Compound  Case  Method  Calculated band gap [eV]
ordered Cd₀.₅Hg₀.₅Te  (112̄0) thin film, about 7 Å thick ({110} on the underlying cubic axes), with Se for the outermost Te  HSE06@PBE  1.32